Computed values

| Crystal | Case | Method | Remark | Result |
|---|---|---|---|---|
| reaction Al(CH3CH(CH2)CH3)I2* → AlI2* + CH3CH(CH2)CH3* on Al/Cu-terminated θ-CuAl2(101) | - | harmonic transition-state theory on RPBE//rev-vdW-DF2 | - | log10 kf(200 °C) in s⁻¹ 3.4; log10 kf(300 °C) in s⁻¹ 5.0; log10 kf(400 °C) in s⁻¹ 6.1; base-10 logarithm of the per-site reverse rate constant in s⁻¹ at 300 °C and unit coverages 5.8; log₁₀ of the surface reaction probability per collision from the gas phase at 300 °C -7.7 |
| HCOOH* dissociating to HCO* + OH* on Mo(321) carrying 2.4 preadsorbed (Cp) per square nanometre | surface cell area 1.67 nm² | harmonic transition-state theory on r2SCAN+rVV10//rev-vdW-DF2 | the same calculation in rev-vdW-DF2 missed its lab check on clean surfaces' barriers; the layer has a lower arrangement that the search missed | log10 kf(200 °C) in s⁻¹ 11.6; log10 kf(300 °C) in s⁻¹ 11.9; log10 kf(400 °C) in s⁻¹ 12.1 |
| reaction Ru(C2H5)Cp(CO)2* → Ru(C2H4)Cp(CO)2* + H* on Ru(10-15) precovered with 8.9 O per nm² | surface cell area 1.69 nm² | harmonic transition-state theory on rev-vdW-DF2 | this method missed its lab check on clean surfaces' barriers; the layer rearranges into a higher form than its reference, and a lower one may exist; the layer has a lower arrangement that the search missed; the search may have missed a lower arrangement of the layer; may be too fast, as any rise to the separated fragments isn't counted; further bonds break past the saddle | log10 kf(200 °C) in s⁻¹ -1.1; log10 kf(300 °C) in s⁻¹ 1.3; log10 kf(400 °C) in s⁻¹ 2.9 |
| CH3OH(a) → CH3(a) + OH(a) on fluorine-precovered iridium (211) at 12.8 F nm⁻² | surface cell area 1.09 nm² | harmonic transition-state theory on RPBE//rev-vdW-DF2 | the barrier may be far too high, as the path may not begin at the reactant's lowest pose | log10 kf(200 °C) in s⁻¹ -10.4; log10 kf(300 °C) in s⁻¹ -6.3; log10 kf(400 °C) in s⁻¹ -3.4 |
| reaction cyclo[C(CH)CCCHCH]* → CHCCHCHCC* on Al-terminated D023-ZrAl3(110) | - | harmonic transition-state theory on r2SCAN+rVV10//rev-vdW-DF2 | the same calculation in rev-vdW-DF2 missed its lab check on barriers | log10 kf(200 °C) in s⁻¹ -4.2; log10 kf(300 °C) in s⁻¹ -1.1; log10 kf(400 °C) in s⁻¹ 1.0; log10(k_rev/s⁻¹) at 300 °C 4.5 |
| reaction Rh(CH2CHCHCH2)(Cp)* → Rh(CH2CHCCH2)(Cp)* + H* on Rh(211) precovered with 7.3 CO per nm² | surface cell area 1.78 nm² | harmonic transition-state theory on RPBE//rev-vdW-DF2 | may be too fast, as any rise to the separated fragments isn't counted | log10 kf(200 °C) in s⁻¹ 6.3; log10 kf(300 °C) in s⁻¹ 7.4; log10 kf(400 °C) in s⁻¹ 8.3; base-10 logarithm of the reaction probability per incident gas molecule at 300 °C, if not blocked by the layer -11.2 |
| the reaction Ni(iPr-amd)2* → Ni(iPr-amd)* + iPr-amd* on Al/Ni-terminated NiAl(110) precovered with 4.9 C2H5 per nm² | 1.64 nm² cell, iPr-amd: N,N'-diisopropylacetamidinate | harmonic transition-state theory on RPBE//rev-vdW-DF2 | the barrier may be too high, as the path starts above the reactants' lowest state; may be too fast, as any rise to the separated fragments isn't counted; the reactant is unbound in this method, so this means little | log10 kf(200 °C) in s⁻¹ -29.5; log10 kf(300 °C) in s⁻¹ -22.2; log10 kf(400 °C) in s⁻¹ -17.0 |
| the reaction Ti(N(CH3)2)2Cl2* + H* → Ti(N(CH3)2)Cl2* + HN(CH3)2* on Si-terminated C54-TiSi2(111) precovered with 13.9 H per nm² | 1.36 nm² cell | harmonic transition-state theory on RPBE//rev-vdW-DF2 | the surface itself rearranges; the layer rearranges into a higher form than its reference, and a lower one may exist; may include a further rebuilding of the surface; the barrier may be too low, as DFT didn't follow the whole path; DFT didn't follow the whole path; may be too fast, as any rise to the separated fragments isn't counted | log10 of the forward reaction rate per site in s⁻¹ at unit coverages and 200 °C -11.9; log10 of the forward reaction rate per site in s⁻¹ at unit coverages and 300 °C -7.8; log10 of the forward reaction rate per site in s⁻¹ at unit coverages and 400 °C -4.9 |
| the reaction MoF6* → MoF5* + F* on Si-terminated tetragonal MoSi2(112) precovered with 19.4 Mo per nm² | 1.24 nm² cell | harmonic transition-state theory on RPBE//rev-vdW-DF2 | an adsorbed state may be short-lived; may be too fast, as any rise to the separated fragments isn't counted; further bonds break past the saddle | log10 kf(200 °C) in s⁻¹ 13.0; log10 kf(300 °C) in s⁻¹ 13.0; log10 kf(400 °C) in s⁻¹ 13.0 |
| reaction HfH(cyclo[CCHCHCHCH])Cl* → Hf(cyclo[CCHCHCHCH])Cl* + H* on Hf/N-terminated HfN(100) | - | harmonic transition-state theory on optB88-vdW//rev-vdW-DF2 | the same calculation in rev-vdW-DF2 missed its lab check on barriers | log10 kf(200 °C) in s⁻¹ 2.3; log10 kf(300 °C) in s⁻¹ 4.2; log10 kf(400 °C) in s⁻¹ 5.6; base-10 logarithm of the per-site reverse rate constant in s⁻¹ at 300 °C and unit coverages 9.3 |
| the reaction Ru(dmbd)(CO)3* → Ru(CO)3* + dmbd* on Al-terminated RuAl(100) precovered with 4.3 C2H5 per nm² | 1.61 nm² cell, dmbd: 2,3-dimethylbutadiene | harmonic transition-state theory on optB88-vdW//rev-vdW-DF2 | the same calculation in rev-vdW-DF2 missed its lab check on clean surfaces' barriers; a lower path may have been missed; DFT didn't follow the whole path; may be too fast, as any rise to the separated fragments isn't counted | log10 kf(200 °C) in s⁻¹ -1.5; log10 kf(300 °C) in s⁻¹ 1.1; log10 kf(400 °C) in s⁻¹ 3.0; base-10 logarithm of the reaction probability per incident gas molecule at 300 °C, if not blocked by the layer -10.3 |
| reaction RhF6* → RhF5* + F* on Si-terminated MnP-type RhSi(011) (axes b < a < c) precovered with 7.6 CH3 per nm² | surface cell area 1.58 nm² | harmonic transition-state theory on optB88-vdW//rev-vdW-DF2 | the same calculation in rev-vdW-DF2 missed its lab check on clean surfaces' barriers; the layer rearranges into a higher form than its reference, and a lower one may exist; the search may have missed a lower arrangement of the layer; may be too fast, as any rise to the separated fragments isn't counted | log10 kf(200 °C) in s⁻¹ 9.5; log10 kf(300 °C) in s⁻¹ 10.0; log10 kf(400 °C) in s⁻¹ 10.4 |
| reaction Me-amd* → CH3NC(CH3)NCH2* + H* on Al-terminated Ni2Al3(10-11) | Me-amd: N,N'-dimethylacetamidinate | harmonic transition-state theory on r2SCAN+rVV10//rev-vdW-DF2 | the same calculation in rev-vdW-DF2 missed its lab check on barriers | log10 kf(200 °C) in s⁻¹ -0.2; log10 kf(300 °C) in s⁻¹ 1.8; log10 kf(400 °C) in s⁻¹ 3.2; base-10 logarithm of the per-site reverse rate constant in s⁻¹ at 300 °C and unit coverages -0.7 |
| the reaction MoO2Cl* → MoOCl* + O* on Si-terminated Mo3Si(110) precovered with 8.9 O per nm² | 1.35 nm² cell | harmonic transition-state theory on r2SCAN+rVV10//rev-vdW-DF2 | the same calculation in rev-vdW-DF2 missed its lab check on clean surfaces' barriers; the surface itself rearranges; the layer rearranges into a higher form than its reference, and a lower one may exist; the layer has a lower arrangement that the search missed; the barrier may be far too high, as the path may not begin at the reactant's lowest pose | log10 kf(200 °C) in s⁻¹ 6.7; log10 kf(300 °C) in s⁻¹ 7.8; log10 kf(400 °C) in s⁻¹ 8.6 |
| reaction SiH3CH3* → SiH2CH3* + H* on Si-terminated NbSi2(10-12) precovered with 7.8 CH3 per nm² | surface cell area 1.53 nm² | harmonic transition-state theory on r2SCAN+rVV10//rev-vdW-DF2 | the same calculation in rev-vdW-DF2 missed its lab check on clean surfaces' barriers; the surface itself rearranges; the barrier may be far too high, as the path may not begin at the reactant's lowest pose; the layer rearranges into a higher form than its reference, and a lower one may exist; may include a further rebuilding of the surface | log10 kf(200 °C) in s⁻¹ 8.2; log10 kf(300 °C) in s⁻¹ 8.5; log10 kf(400 °C) in s⁻¹ 8.8 |
| the reaction CN* → C* + N* on Co/Si-terminated CoSi2(110) | - | harmonic transition-state theory on r2SCAN+rVV10//rev-vdW-DF2 | the same calculation in rev-vdW-DF2 missed its lab check on barriers | log10 kf(200 °C) in s⁻¹ -3.9; log10 kf(300 °C) in s⁻¹ -1.0; log10 kf(400 °C) in s⁻¹ 1.0; base-10 logarithm of the per-site reverse rate constant in s⁻¹ at 300 °C and unit coverages 1.5 |
| Ni(PF3)4* ⟶ Ni(PF3)3* + PF3* on Ni/Si-terminated NiSi(111) with an I areal density of 3.9 atoms per nm² | surface cell area 1.54 nm² | harmonic transition-state theory on RPBE//rev-vdW-DF2 | may be too fast, as any rise to the separated fragments isn't counted; the reactant is unbound in this method, so this means little | log10 kf(200 °C) in s⁻¹ 2.1; log10 kf(300 °C) in s⁻¹ 4.2; log10 kf(400 °C) in s⁻¹ 5.7 |
| SiI3CH3* → SiI2CH3* + I* on Si/Ti-terminated Ti5Si3(0001) | - | harmonic transition-state theory on optB88-vdW//rev-vdW-DF2 | the same calculation in rev-vdW-DF2 missed its lab check on barriers; the program warned about an electronic state; it probably has a faster way to split; DFT didn't follow the whole path | log10 kf(200 °C) in s⁻¹ 10.6; log10 kf(300 °C) in s⁻¹ 10.9; log10 kf(400 °C) in s⁻¹ 11.2; base-10 logarithm of the per-site reverse rate constant in s⁻¹ at 300 °C and unit coverages -17.3; log₁₀ of the surface reaction probability per collision from the gas phase at 300 °C 0.0 |
| the reaction Ta(CH3O)(NH2)* → Ta(NH2)* + CH3O* on N-terminated ε-TaN(10-11) | - | harmonic transition-state theory on r2SCAN+rVV10//rev-vdW-DF2 | the same calculation in rev-vdW-DF2 missed its lab check on barriers | log10 kf(200 °C) in s⁻¹ 0.6; log10 kf(300 °C) in s⁻¹ 2.6; log10 kf(400 °C) in s⁻¹ 4.0; base-10 logarithm of the per-site reverse rate constant in s⁻¹ at 300 °C and unit coverages 5.3 |
| the reaction dmap* + HCOOH* → Hdmap* + HCOO* on Ni(111) | Hdmap: 1-dimethylamino-2-propanol, dmap: 1-dimethylamino-2-propoxide | harmonic transition-state theory on optB88-vdW//rev-vdW-DF2 | the same calculation in rev-vdW-DF2 missed its lab check on barriers; no saddle was found on the path | log10 of the forward reaction rate per site in s⁻¹ at unit coverages and 200 °C 8.4; log10 of the forward reaction rate per site in s⁻¹ at unit coverages and 300 °C 9.2; log10 of the forward reaction rate per site in s⁻¹ at unit coverages and 400 °C 9.8; base-10 logarithm of the per-site reverse rate constant in s⁻¹ at 300 °C and unit coverages 9.4 |